DFT results

| crystal | symmetry | case | method | result |
|---|---|---|---|---|
| SrMg2O3 | Immm | (010) surface, 6.2 Å film | HSE06 hybrid DFT | electron affinity 1.49 eV |
| orthorhombic SrPtH₄ | Immm, #71 | Au dopant on a Pt site, 1 in 6 | DFT (PBEsol) | substitution energy 1.58 eV |